Q: What does r²SCAN give for O vacancy with 2 added F atoms near the amorphous HfO2/amorphous In2O3 interface (2.0 Å deep in a-HfO2, measured from interface 1) (remark: one site in one model; the glass itself may hold the carrier; the same calculation in HSE06 missed its lab check)?
A: The thermodynamic transition level ε(+1/0) relative to the valence band maximum of amorphous In2O3 is 0.26 eV.